Simulation summary

Calculations on Hf on Si's site next to a vacancy of N in β-Si3N4 (P63/m) (on the N site with 3 Si neighbours at a mean 1.73 Å, net spin 0 μB at charge +1 and 1 μB at charge 0) with DD-r2SCAN yield a (+1/0) defect level above the top of the valence band of 2.62 eV and a (+1/0) defect level below the bottom of the conduction band of 4.33 eV. With LC-ωPBE-D3(BJ)/SMD//B3LYP-D4, we obtain for H$_3$O⁺-accompanied HF cleavage of the Si-N bond of SiF$_2$-NH in the SiF$_2$NH(SiH$_2$NH)$_3$ ring (aq, silicon nitride cluster) (explicit solvation by 3 extra waters, 1 molar etchant in preassociated form, associative channel) (remark: this method missed its lab check; another path, with a much lower barrier, may be taken instead; ωB97M-V's Si-N barriers are far below those from measured etch rates) a ΔG‡(25 °C, largest rise from reactants or any earlier minimum) of 33.6 kJ mol⁻¹ and a base-10 logarithm of the per-bond Eyring rate in s⁻¹ at 25 °C and a pre-associated etchant concentration of 1 mol L⁻¹ of 6.9. Calculations on the gas-phase dissociative electron attachment e⁻ + MoO2H(iPr-amd) → MoO2H + iPr-amd⁻ (iPr-amd: N,N'-diisopropylacetamidinato) with B2GP-PLYP-D3(BJ)//ωB97X-D3(BJ) (remark: not checked against measurements) yield a thermochemical threshold E$_{th}$(0 K) of 2.98 eV. With r2SCAN+rVV10, we obtain for the etch step (*Ge)2(*GeH)Ge(SH) + HF(g) + HF(g) → (*Ge)2GeF(SH) + *GeH2 + HF(g) (HF breaking the Ge-Ge dimer bond, with a second HF as the proton's relay) on Ge(100)-(2×1), with one SH and one H on each dimer, and every SH on the same side of the row (at a site where one Ge atom starts bonded to S at 2.26, Ge at 2.45, Ge at 2.46, Ge at 2.50 Å, 1.28 nm² cell) (remark: this method missed its lab check on barriers; the relay never takes the proton) an energy barrier from the adsorbed state of 1.75 eV, a TS energy relative to separated reactants of 0.71 eV and a reverse reaction barrier with the products still adsorbed of 1.61 eV. With r2SCAN+rVV10, we obtain for the etch step *Ru + *F → RuF(g) (the Ru is an adatom, and takes F from the terrace) on RuAl(110) bearing 1.0 F per nm² on the terrace (1.00 nm² surface cell) (remark: not checked against measurements; its electronic state is in doubt; r2SCAN+rVV10's magnetism here may be an artefact) a reverse reaction barrier with the products still adsorbed of 0.53 eV. Calculations on the 12 O atoms (those within 4 Å of the defect) at an O vacancy (charge 0; the missing O was bonded to 3 In and 1 Zn; nearest metals In at 1.7 Å, Zn at 1.8 Å, In at 2.1 Å, In at 2.6 Å and Zn at 3.5 Å) in amorphous 2:1:2 indium-gallium-zinc oxide with r2SCAN meta-GGA (remark: not checked against measurements; a learned potential made the glass) yield an average O 1s XPS binding-energy shift (initial-state approximation, referenced to the same atoms without the defect) of 0.17 eV. With r2SCAN meta-GGA, we obtain for AlSb (F-43m) with O on 6.25% of the Sb sites (1.1×10²¹ cm⁻³) (periodic array of neutral dopants, at the undoped r2SCAN+rVV10 lattice, site symmetry 3m, no spin-orbit coupling) (remark: not checked against measurements; one dopant per cell can't show mixed charge states) a number of delocalized host-band carriers per dopant atom of 0.00. With DD-PBE0 + transition-state theory with r2SCAN prefactors, we obtain for interstitial hydrogen in amorphous indium gallium oxide (In:Ga = 1:5) (averaged over sites) (remark: a learned potential made the glass; not checked against measurements; leaves out hops that are too fast for the theory, which lowers the mean) a log10 of the intersite proton jump rate in Hz at 100 °C, lowest-barrier hop between O sites, charge state +1 of 3.0. Calculations on Cl on O's site next to a vacancy of O in Cu2O (Pn-3m) (in its lowest form at each charge) with DD-r2SCAN (remark: not checked against measurements) yield a ΔV$_{rel}$ (q = +1, E$_F$ = E$_V$) of 0.3 Å³, a relaxation volume in charge state +1 with the Fermi level at the conduction band minimum of 3.6 Å³, a lower bound over defect orientations of the formation energy change per unit tensile biaxial strain in the (001) plane, charge +1, Fermi level at VBM of -1 meV/%, a maximum dE_f/dε over defect orientations for biaxial tensile strain in the (001) plane, q = +1, E$_F$ at the VBM of 1 meV/%, a strain sensitivity of the defect formation energy under [110] uniaxial tensile stress, signed minimum over orientations (q = +1, Fermi level at VBM) of -5 meV/% and a strain coefficient of the formation energy (tension positive) for uniaxial loading along [110] with free lateral relaxation, most positive over orientations, charge +1, Fermi level at E$_V$ of 4 meV/%. With r2SCAN on HSE06 geometries, we obtain for the point defect Rh$_{\mathrm{Zr}}$ in baddeleyite (zirconia) (charge 0, spin 1/2, about C1 symmetry, nucleus: Zr with 7 O at 2.06 to 2.28 Å, 3.41 Å from the atom with the most spin) (remark: hardly checked against measurements for such a metal; the isotropic part is numerically unsure by about 3 MHz; the isotropic part lacks core polarization; in a test radical the isotropic part was over 25% off the all-electron value) an isotropic ⁹¹Zr HFCC of -6.08 MHz. With r2SCAN+rVV10, we obtain for a freestanding GeO$_2$ thin film with (110) surfaces and 8 cation layers derived from the orthorhombic α-PbO$_2$-type structure (Pbcn) (indexing cell: 4.3 × 5.3 × 4.8 Å, adsorbates: none) (remark: not checked against measurements) a d_1,2 (cation layers numbered from the surface, mean of both surfaces) of 3.324 Å, a d_2,3 (cation layers numbered from the surface, mean of both surfaces) of 3.338 Å, a d_3,4 (cation layers numbered from the surface, mean of both surfaces) of 3.346 Å and a d_4,5 (cation layers numbered from the surface, mean of both surfaces) of 3.347 Å. Calculations on the Al$_{\mathrm{Zr}}$-Ti$_{\mathrm{Hf}}$ complex in ordered Hf$_{0.5}$Zr$_{0.5}$O$_2$ (Pc, no. 7) (polar orthorhombic phase, Hf and Zr in alternate (001) planes, charge -2, spin 1/2, about C1 symmetry, nucleus: Zr with 7 O at 2.05 to 2.23 Å, 3.4 Å from the atom with the most spin) with HSE06 hybrid DFT (remark: hardly checked against measurements for such a metal; the isotropic part lacks core polarization) yield a Zr-91 spin-dipolar hyperfine constant A$_{dip}$ (A∥ = A$_{iso}$ + 2A_dip) of 0.28 MHz. Calculations on Zn on Ga's site next to Zn on Ga's site in wurtzite GaN (P63mc) (charge -1, spin 1/2, about Cs symmetry, nucleus: Zn with 4 N at 1.99 to 2.06 Å, part of the defect, 2.06 Å from the atom with the most spin, mean of 2 alike) with HSE06 hybrid DFT (remark: the isotropic part lacks core polarization) yield an isotropic hyperfine coupling constant of ⁶⁷Zn of -37.4 MHz and a b(⁶⁷Zn) (hyperfine convention A∥ = a + 2b) of 6.24 MHz. With RPBE//rev-vdW-DF2, we obtain for the reaction Hf(N(CH3)2)2(NH3)(Cp)* → Hf(N(CH3)2)2(Cp)* + NH3* on Hf/N-terminated HfN(100) (remark: this method puts whole depositions too far uphill) a ΔE of reaction with adsorbates at infinite separation of -1.20 eV. With r2SCAN meta-GGA, we obtain for Pca2₁ Hf$_{0.5}$Zr$_{0.5}$O$_2$ with 12.5% Ce on the cation sites ((111)-oriented film at +2% epitaxial strain, biaxial, one Hf$_{14}$Zr$_{14}$Ce$_4$O$_{64}$ special quasirandom structure, uniform switching in which polar layers become spacers and vice versa) (remark: not checked against measurements; another path to the same state is lower) a polarization switching barrier of 39.0 meV per formula unit. With ωB97M-V//ωB97X-D3(BJ), we obtain for the gas-phase abstraction Sc(N(CH$_3$)$_2$)3 + Cl → Sc(CH$_3$NCH$_2$)(N(CH$_3$)$_2$)2 + HCl (remark: this method missed its lab check on transition metals' reaction enthalpies) a ΔH$_r$(T = 298 K) of -91.7 kJ mol⁻¹, a Gibbs free energy change for the reaction at 100 °C and 1 bar of -105.1 kJ mol⁻¹, a Gibbs free energy change for the reaction at 200 °C and 1 bar of -108.8 kJ mol⁻¹, a Gibbs free energy change for the reaction at 300 °C and 1 bar of -112.6 kJ mol⁻¹ and a Gibbs free energy change for the reaction at 400 °C and 1 bar of -116.3 kJ mol⁻¹. Calculations on atomic H adsorbed on Si-terminated C54-TiSi2(111) precovered with 13.9 H per nm² (surface cell area 1.36 nm²) with optB88-vdW//rev-vdW-DF2 (remark: the same calculation in rev-vdW-DF2 missed its lab check on clean surfaces; the surface itself rearranges; may include a further rebuilding of the surface) yield a formation energy w.r.t. H$_2$ gas of -0.15 eV and a ΔE$_{ads}$ relative to the clean surface (positive = weaker adsorption) of 0.10 eV. With ωB97X-D3(BJ), we obtain for the pre-reactive complex for the protonolysis reaction MoO$_2$I$_2$ + H$_2$O$_2$ → MoO$_2$(OOH)I + HI in the gas phase (2S+1 = 1) an entropy relative to the separated reactants at 298 K and 1 bar of -154.4 J/(mol K) and a Hirshfeld charge of the first reactant fragment of -0.06 e. Calculations on the F$_{\mathrm{O}}$-H$_{\mathrm{i}}$ complex in hafnon (hafnium silicate) (charge -1, spin 1/2, about C1 symmetry, nucleus: O with 1 Si at 1.65 Å and 2 Hf at 2.16 to 2.22 Å, 4.43 Å from the atom with the most spin) with HSE06 hybrid DFT (remark: this charge is never the stable one) yield a ¹⁷O principal hyperfine coupling constant (smallest in magnitude) of -8.89 MHz, a principal component of A(¹⁷O) with the second-largest magnitude of -9.03 MHz, a ¹⁷O HFC principal value A$_{ii}$ (greatest in magnitude) of -10.1 MHz and an A$_{iso}$^core(¹⁷O) of -0.11 MHz. With r2SCAN meta-GGA, we obtain for Y- and W-codoped o-HfO$_2$ (Pca2₁), Y at 12.5% and W at 6.25% of the cation sublattice (zero stress, one Hf$_{26}$Y$_4$W$_2$O$_{64}$ special quasirandom structure (SQS)) (remark: not checked against measurements) a K$_{VRH}$ of 185 GPa and a G$_{VRH}$ of 100 GPa. Calculations on the band of the scissor of NH2 bonded to two Mo (2 modes per cell) at the reacting site after the step N2H4 → NH2* + NH2* (N2H4 dissociates at its N-N bond) on uncovered (110) face of molybdenum (cell area 1.1 nm²) with r2SCAN+rVV10 (remark: such values missed their lab check in r2SCAN+rVV10; the product may have lower forms) yield an intensity-weighted band center in the harmonic approximation of 1535 cm-1 and a harmonic frequency with H replaced by D of 1131 cm-1. With r2SCAN+rVV10, we obtain for the etch step H2O2(g) → H2O (near the surface, with no covalent bond to it) + O (on a further Si and a further Si), with the surface's Si-Si parted (the first reaction of H2O2 near the Si-Ge back bond of (*Ge)2(*GeH)SiH) on Si$_{0.5}$Ge$_{0.5}$(100)-2×1 with one H saturating the dangling bond of each dimer atom (near the site: one Ge that starts bonded to Si at 2.39, Si at 2.40, Si at 2.44 and Ge at 2.45 Å, 1.22 nm² cell) (remark: its k-points omit Γ, so the gap may be too wide; one random arrangement of the alloy) a computed E$_g$ of the thin slab before reaction, surface states included of 1.68 eV, a computed thin-slab band gap including surface states at the transition state of 0.93 eV and a computed gap between the highest occupied and lowest unoccupied levels of the thin slab with adsorbed products, including surface states of 1.72 eV. Calculations on an O atom (bonded to 2 In and 1 Zn; 2.86 Å from the defect) at interstitial H (charge +1; as a hydroxyl; nearest metals Zn at 2.5 Å, In at 2.7 Å, Zn at 3.0 Å, Zn at 3.1 Å and Ga at 3.4 Å) in low-density amorphous InGaZnO$_4$ (5.24 g/cm³) with r2SCAN meta-GGA (remark: not checked against measurements; a learned potential made the glass; includes a lasting rearrangement of the glass; without the cell's charged background, about 0.2 eV higher per unit of positive charge; with the core hole its sign may differ) yield an initial-state ΔBE(O 1s) vs. the O mean in the defect-free film of -0.71 eV and an O 1s binding energy shift without final-state effects, relative to the same atom in the absence of the defect of 0.33 eV. Calculations on a C dangling bond (backed by three C, a C on a Si site of the top layer) with As in place of the C near the interface of SiO2 on the polar faces of 4H-SiC (model 4) (1.1 Å from the SiO$_2$/4H-SiC(0001) Si-face interface (interface 1), on the 4H-SiC side) with HSE06 hybrid DFT (remark: one site in one model; not checked against measurements) yield a passivation reaction energy (negative if exothermic) exchanging atoms with grey As and graphite (Fermi level at mid-gap of 4H-SiC) of -2.45 eV. Calculations on a C atom (bonded to 3 H and Si; one of 3 alike) of intact adsorbed SiMe3Cl on bare α-Al2O3(1-102) (coverage 0.82 per nm²) with r2SCAN on r2SCAN+rVV10 geometries (remark: at best metastable, as a reacted form is lower) yield a ground-state QTAIM charge of C of -0.70 e, a Bader charge on C in the core-hole state, including the charge of the hole of -1.39 e, an adsorbate's uptake of Bader electrons in response to core ionisation (overstates the charge transfer) of 0.08 and a peak-to-peak variation of the initial-state carbon 1s shift among like atoms of 0.15 eV. With r2SCAN meta-GGA, we obtain for Au interstitial at the 90° Shockley partial dislocation in cubic silicon (Si) (Fd-3m, no. 227) (Burgers vector 1/6⟨112⟩, line along ⟨110⟩, glide plane (111), core structure: glide set, with the single-period reconstruction, one defect per 15.4 Å of line) a nearest-neighbour distance of Au in the bulk, charge state +1 of 2.45 Å and a Löwdin atomic charge on Au in the bulk (q = +1) of 0.77 e. With r2SCAN with HSE06 band edges, we obtain for the point defect Li$_{\mathrm{i}}$ in cubic ordered Ga$_{0.25}$Al$_{0.75}$P (P-43m, no. 215) (ordered compound, μ$_i$ set to the pure elements) (remark: a lower state may be missing; not checked against measurements) a defect formation energy at mid-gap of -0.53 eV and a most stable charge state with the Fermi level at midgap of 1 e. With ωB97X-D3(BJ), we obtain for gaseous MgCp2(NH3) (name: amminebis(cyclopentadienyl)magnesium) a Hirshfeld charge on Mg of 0.48 e, a least positive Hirshfeld charge on one cyclopentadienyl ligand of -0.34 e, a most positive Hirshfeld charge on one cyclopentadienyl ligand of -0.33 e and a q$_{Hirshfeld}$(NH3) of 0.20 e. Calculations on Ca on Ga's site next to a vacancy of Ga in β-Ga2O3 (C2/m) (on the Ga site with 4 O neighbours at a mean 1.84 Å and the Ga site with 6 O neighbours at a mean 2.00 Å, net spin 2 μB at charge 0 and 1 μB at charge -1) with HSE06 hybrid DFT (remark: the same atoms are lower as another defect; from an extrapolated curve; such barriers missed their lab check, and real ones can be far lower) yield a classical barrier for electron capture at charge state 0 (configuration-coordinate diagram) of 0.28 eV. Calculations on the Ge dangling bond backed by Ge_2O, with added NH$_2$, in the interface region of GeO$_2$ on a Ge(001) substrate (Ge side of interface 1, d = 0.8 Å) with r2SCAN meta-GGA (remark: one site in one model; the site was built around H, so may be tight; a lower structure may be missing; the passivant also bonds to other atoms; its depth differs with its charge; not checked against measurements) yield an E$_b$ (positive if bound) relative to an isolated NH$_2$ radical at fixed charge 0 of 3.38 eV, a NH$_2$ dissociation energy to the free NH$_2$ radical, Fermi level at the valence-band edge of germanium of 3.38 eV, a binding energy of NH$_2$ relative to the free radical (positive = bound), Fermi energy at the Ge gap centre of 3.30 eV and a NH$_2$-radical binding energy, positive if bound, Fermi level at the conduction-band bottom of Ge of 3.17 eV. With r2SCAN+rVV10, we obtain for a single Fe adatom at a close-packed step of Cu(100) a nearest-neighbor Cu distance at the step foot of 2.40 Å, a net Bader charge at the bottom of the step of 0.36 e and an absolute Hirshfeld spin magnetic moment at the base of the step of 3.35 μB. With RPBE on rescaled r2SCAN geometries, we obtain for an excess oxygen atom in a-Ni$_{60}$Nb$_{40}$ (avg. over cells, w/o ZPE) (remark: not checked against measurements; an unconverged hop may be higher; for H in metallic glasses such barriers are mostly above the measured ones; a learned potential made the glass) an E$_a$,perm (per atom, vs. triplet O$_2$ gas) of -1.34 eV.